We ran r²SCAN ΔSCF on an O atom (neighbours Zn at 1.96 Å (which has 4 O), Zn at 2.03 Å (4 O), In at 2.19 Å (6 O), In at 2.23 Å (6 O); 2.58 Å from the defect) at an O vacancy (charge +2; the missing O was bonded to 1 Ga and 2 Zn; nearest metals Zn at 2.2 Å, Ga at 2.5 Å, Zn at 2.8 Å, Ga at 3.1 Å and Ga at 3.5 Å) in InGaZnO4 with an amorphous structure (remark: not checked against measurements; a learned potential made the glass; without the cell's charged background, about 0.2 eV higher per unit of positive charge) and found that its O 1s core-level binding energy shift relative to the O average in the defect-free film is -0.14 eV.